First-principles data

r2SCAN+U shifted to the HSE06 gap predicts that ScNi2SbO6 (R3, no. 146) has a n(E ⊥ c) at 589 nm of 2.07 and a refractive index along the c axis at 589 nm of 2.05.
r²SCAN predicts that Zr2NiCu3Si4 (P-4m2) has a mean Bader charge on zirconium atoms of 1.59 e, a mean Bader charge on nickel atoms of -0.56 e, a mean Bader charge on copper atoms of -0.30 e and a mean Bader charge on silicon atoms of -0.43 e.